Calculated properties

crystal; space group; system; functional; remark; result
diamond-cubic germanium; Fd-3m; N_Ge-Si_Ge associate, lowest-energy configuration for each charge state; HSE06; -; "lowest principal value of the elastic dipole (positive if it expands the crystal) (charge 0) -16.0 eV; middle principal value of the elastic dipole (positive if it expands the crystal) (charge 0) -15.2 eV; highest principal value of the elastic dipole (positive if it expands the crystal) (charge 0) 0.0 eV"
beta-silicon carbide; -; B_Si-V_Si associate, lowest-energy configuration for each charge state; HSE06; "the spin is unsure; the pair may not be bound; not checked against measurements"; "lowest principal value of the elastic dipole (positive if it expands the crystal) (charge -2, Fermi level at the valence band top) -7.4 eV; middle principal value of the elastic dipole (positive if it expands the crystal) (charge -2, Fermi level at the valence band top) -5.6 eV; highest principal value of the elastic dipole (positive if it expands the crystal) (charge -2, Fermi level at the valence band top) -1.5 eV"
silicon-I; -; Sb_Si-N_i associate, lowest-energy configuration for each charge state; r2SCAN; -; "lowest principal value of the elastic dipole (positive if it expands the crystal) (charge +2, Fermi level at the valence band top) 0.2 eV; middle principal value of the elastic dipole (positive if it expands the crystal) (charge +2, Fermi level at the valence band top) 13.3 eV; highest principal value of the elastic dipole (positive if it expands the crystal) (charge +2, Fermi level at the valence band top) 21.1 eV"
HfO2; Pca21; Al on Hf's site next to La on Hf's site, in its lowest form at each charge; r2SCAN; not checked against measurements; "lowest principal value of the elastic dipole (positive if it expands the crystal) (charge -2, Fermi level at the valence band top) 4.3 eV; middle principal value of the elastic dipole (positive if it expands the crystal) (charge -2, Fermi level at the valence band top) 14.8 eV; highest principal value of the elastic dipole (positive if it expands the crystal) (charge -2, Fermi level at the valence band top) 23.8 eV"
α-quartz SiO2; P3221; Al on Si's site next to interstitial Cu, in its lowest form at each charge; DD-r2SCAN; "the supercell may bias an open shell's anisotropy; not checked against measurements"; "lowest principal value of the elastic dipole (positive if it expands the crystal) (charge +1, Fermi level at the valence band top) -0.9 eV; middle principal value of the elastic dipole (positive if it expands the crystal) (charge +1, Fermi level at the valence band top) 2.3 eV; highest principal value of the elastic dipole (positive if it expands the crystal) (charge +1, Fermi level at the valence band top) 7.5 eV"
HZO; Pc; F_O-Y_Zr associate, ordered alloy, ground-state structure in each charge state; HSE06; not checked against measurements; "lowest principal value of the elastic dipole (positive if it expands the crystal) (charge 0) 5.7 eV; middle principal value of the elastic dipole (positive if it expands the crystal) (charge 0) 8.1 eV; highest principal value of the elastic dipole (positive if it expands the crystal) (charge 0) 12.0 eV"
HfSiO4; I41/amd; Al on Si's site next to Si on Hf's site, in its lowest form at each charge; DD-r2SCAN; not checked against measurements; "lowest principal value of the elastic dipole (positive if it expands the crystal) (charge -1, Fermi level at the valence band top) -14.8 eV; middle principal value of the elastic dipole (positive if it expands the crystal) (charge -1, Fermi level at the valence band top) -8.0 eV; highest principal value of the elastic dipole (positive if it expands the crystal) (charge -1, Fermi level at the valence band top) 16.4 eV"
rhombohedral perovskite lanthanum aluminum oxide; -; Ca_La-Ca_La associate, lowest-energy configuration for each charge state; HSEsol; "rough, as the host's stress is far from linear; the supercell may bias an open shell's anisotropy; not checked against measurements"; "lowest principal value of the elastic dipole (positive if it expands the crystal) (charge -1, Fermi level at the valence band top) -11.6 eV; middle principal value of the elastic dipole (positive if it expands the crystal) (charge -1, Fermi level at the valence band top) -2.9 eV; highest principal value of the elastic dipole (positive if it expands the crystal) (charge -1, Fermi level at the valence band top) 0.3 eV"